[r²SCAN] Co2AgTa [#123]: basal-plane ρe-ph at 300 K = 14.15 micro-ohm cm, phonon-induced electrical resistivity in the c direction at 300 K = 17.69 micro-ohm cm, electron-phonon coupling strength λ = 0.070, electron MFP at 300 K = 25.57 nm
[PBEsol] AuZn [#164], 3 + 3 superlattice: basal-plane ρe-ph at 300 K = 6.987 micro-ohm cm, phonon-induced electrical resistivity in the c direction at 300 K = 10.82 micro-ohm cm, electron-phonon coupling strength λ = 0.445, electron MFP at 300 K = 12.87 nm; vs lab value: AuZn (Pm-3m): resistivity = 7.9 μΩ cm (298 K)
[PBEsol] Al2Pt4TiY [#187], on the lattice of YScPt4Al2: basal-plane ρe-ph at 300 K = 26.59 micro-ohm cm, phonon-induced electrical resistivity in the c direction at 300 K = 71.09 micro-ohm cm, electron-phonon coupling strength λ = 0.395, electron MFP at 300 K = 4.913 nm
[r²SCAN] BaMg2Si2 [I4/mmm] (remark: doubtful): basal-plane ρe-ph at 300 K = 60.38 micro-ohm cm, phonon-induced electrical resistivity in the c direction at 300 K = 83.32 micro-ohm cm, electron-phonon coupling strength λ = 0.220, electron MFP at 300 K = 10.17 nm
[r²SCAN] La2Al2Te [R-3m]: basal-plane ρe-ph at 300 K = 56.41 micro-ohm cm, phonon-induced electrical resistivity in the c direction at 300 K = 81.46 micro-ohm cm, electron-phonon coupling strength λ = 0.383, electron MFP at 300 K = 5.056 nm
[PBEsol] Zr2B [R3m]: basal-plane ρe-ph at 300 K = 58.14 micro-ohm cm, phonon-induced electrical resistivity in the c direction at 300 K = 250.2 micro-ohm cm, electron-phonon coupling strength λ = 0.856, electron MFP at 300 K = 2.454 nm
[PBEsol] GaAuCa4 [#123]: basal-plane ρe-ph at 300 K = 21.66 micro-ohm cm, phonon-induced electrical resistivity in the c direction at 300 K = 21.11 micro-ohm cm, electron-phonon coupling strength λ = 0.315, electron MFP at 300 K = 11.49 nm
[r²SCAN] Ti2CAs [#160]: basal-plane ρe-ph at 300 K = 37.68 micro-ohm cm, phonon-induced electrical resistivity in the c direction at 300 K = 30.08 micro-ohm cm, electron-phonon coupling strength λ = 0.693, electron MFP at 300 K = 3.105 nm
[r²SCAN] AuSrSi3 [#107]: basal-plane ρe-ph at 300 K = 17.03 micro-ohm cm, phonon-induced electrical resistivity in the c direction at 300 K = 79.75 micro-ohm cm, electron-phonon coupling strength λ = 0.506, electron MFP at 300 K = 8.577 nm
[r²SCAN] GaInNb4C2 [#187]: basal-plane ρe-ph at 300 K = 21.49 micro-ohm cm, phonon-induced electrical resistivity in the c direction at 300 K = 71.63 micro-ohm cm, electron-phonon coupling strength λ = 0.437, electron MFP at 300 K = 5.371 nm
[PBEsol] MgGa2 [P-62m]: basal-plane ρe-ph at 300 K = 16.96 micro-ohm cm, phonon-induced electrical resistivity in the c direction at 300 K = 14.45 micro-ohm cm, electron-phonon coupling strength λ = 1.253, electron MFP at 300 K = 4.748 nm
[r²SCAN] Sc2SbSe [#123]: basal-plane ρe-ph at 300 K = 38.17 micro-ohm cm, phonon-induced electrical resistivity in the c direction at 300 K = 30.32 micro-ohm cm, electron-phonon coupling strength λ = 0.420, electron MFP at 300 K = 5.227 nm
[r²SCAN] Ni2ScCaAs2 [#164], on the lattice of CaYNi2As2: basal-plane ρe-ph at 300 K = 17.64 micro-ohm cm, electron-phonon coupling strength λ = 0.285, electron MFP at 300 K = 7.779 nm
[r²SCAN] SnPd5 [#155]: basal-plane ρe-ph at 300 K = 7.335 micro-ohm cm, phonon-induced electrical resistivity in the c direction at 300 K = 16.61 micro-ohm cm, electron-phonon coupling strength λ = 0.177, electron MFP at 300 K = 13.14 nm
[r²SCAN] NiIr3 [#187]: basal-plane ρe-ph at 300 K = 17.25 micro-ohm cm, phonon-induced electrical resistivity in the c direction at 300 K = 16.01 micro-ohm cm, electron-phonon coupling strength λ = 0.725, electron MFP at 300 K = 3.470 nm
[r²SCAN] Ni2RuW [#139]: basal-plane ρe-ph at 300 K = 41.64 micro-ohm cm, phonon-induced electrical resistivity in the c direction at 300 K = 33.09 micro-ohm cm, electron-phonon coupling strength λ = 0.581, electron MFP at 300 K = 3.206 nm
[r²SCAN] Mo2NbTaC2 [#156]: basal-plane ρe-ph at 300 K = 15.09 micro-ohm cm, phonon-induced electrical resistivity in the c direction at 300 K = 12.19 micro-ohm cm, electron-phonon coupling strength λ = 0.367, electron MFP at 300 K = 8.621 nm
[PBEsol] Zr2PdN [R3m], on the lattice of Ti2PdN: basal-plane ρe-ph at 300 K = 10.67 micro-ohm cm, phonon-induced electrical resistivity in the c direction at 300 K = 42.41 micro-ohm cm, electron-phonon coupling strength λ = 0.233, electron MFP at 300 K = 10.45 nm
[PBEsol] B3N2As [P3m1], at 4 GPa: basal-plane ρe-ph at 300 K = 13.68 micro-ohm cm, phonon-induced electrical resistivity in the c direction at 300 K = 24.25 micro-ohm cm, electron-phonon coupling strength λ = 0.434, electron MFP at 300 K = 11.35 nm
[r²SCAN] Zn5Mg [#187]: basal-plane ρe-ph at 300 K = 8.313 micro-ohm cm, phonon-induced electrical resistivity in the c direction at 300 K = 8.852 micro-ohm cm, electron-phonon coupling strength λ = 0.429, electron MFP at 300 K = 14.04 nm; vs lab value: Zn5Mg (phase not stated): resistivity = 23.697 μΩ cm (polycrystal, 313 K, electrical conductivity, deformed sample)
[PBEsol] SnHf2As3 [#115], on the lattice of Hf2GeAs3: basal-plane ρe-ph at 300 K = 16.75 micro-ohm cm, phonon-induced electrical resistivity in the c direction at 300 K = 94.51 micro-ohm cm, electron-phonon coupling strength λ = 0.365, electron MFP at 300 K = 9.855 nm
[r²SCAN] CuTiZr2 [#123]: basal-plane ρe-ph at 300 K = 35.78 micro-ohm cm, phonon-induced electrical resistivity in the c direction at 300 K = 68.53 micro-ohm cm, electron-phonon coupling strength λ = 0.427, electron MFP at 300 K = 4.140 nm
[PBEsol] Pt2Nb3Mo3 [#155] (remark: doubtful): basal-plane ρe-ph at 300 K = 182.9 micro-ohm cm, phonon-induced electrical resistivity in the c direction at 300 K = 201.3 micro-ohm cm, electron-phonon coupling strength λ = 1.543, electron MFP at 300 K = 0.790 nm
[r²SCAN] CaYS2 [R-3m]: basal-plane ρe-ph at 300 K = 20.17 micro-ohm cm, phonon-induced electrical resistivity in the c direction at 300 K = 28.37 micro-ohm cm, electron-phonon coupling strength λ = 0.339, electron MFP at 300 K = 7.811 nm
[PBEsol] Zn2AgTa [#99], on the lattice of TaCuZn2: basal-plane ρe-ph at 300 K = 7.243 micro-ohm cm, phonon-induced electrical resistivity in the c direction at 300 K = 11.14 micro-ohm cm, electron-phonon coupling strength λ = 0.208, electron MFP at 300 K = 16.39 nm
[PBEsol] TiScB4 [#191] (remark: doubtful: two programs disagree under PBEsol): basal-plane ρe-ph at 300 K = 6.097 micro-ohm cm, phonon-induced electrical resistivity in the c direction at 300 K = 7.431 micro-ohm cm
[r²SCAN] RuMoHf2 [#123]: basal-plane ρe-ph at 300 K = 11.02 micro-ohm cm, phonon-induced electrical resistivity in the c direction at 300 K = 12.38 micro-ohm cm, electron-phonon coupling strength λ = 0.461, electron MFP at 300 K = 7.744 nm
[PBEsol] YCu3Ge [P4mm], on the lattice of YPt3Ge: basal-plane ρe-ph at 300 K = 61.53 micro-ohm cm, phonon-induced electrical resistivity in the c direction at 300 K = 60.35 micro-ohm cm, electron-phonon coupling strength λ = 1.224, electron MFP at 300 K = 2.079 nm
[r²SCAN] Mg3AgGa2Al3 [P-62m]: basal-plane ρe-ph at 300 K = 11.38 micro-ohm cm, phonon-induced electrical resistivity in the c direction at 300 K = 8.950 micro-ohm cm, electron-phonon coupling strength λ = 0.392, electron MFP at 300 K = 12.41 nm
[r²SCAN] ZnCu2V [#123]: basal-plane ρe-ph at 300 K = 13.65 micro-ohm cm, phonon-induced electrical resistivity in the c direction at 300 K = 25.66 micro-ohm cm, electron-phonon coupling strength λ = 0.650, electron MFP at 300 K = 5.897 nm
[r²SCAN] Cu4Rh [#139]: basal-plane ρe-ph at 300 K = 8.979 micro-ohm cm, phonon-induced electrical resistivity in the c direction at 300 K = 12.73 micro-ohm cm, electron-phonon coupling strength λ = 0.297, electron MFP at 300 K = 9.313 nm
[PBEsol] SnNi2Sb [#187], -1.2% biaxial strain in the (0001) plane: basal-plane ρe-ph at 300 K = 7.026 micro-ohm cm, phonon-induced electrical resistivity in the c direction at 300 K = 14.49 micro-ohm cm, electron-phonon coupling strength λ = 0.277, electron MFP at 300 K = 12.57 nm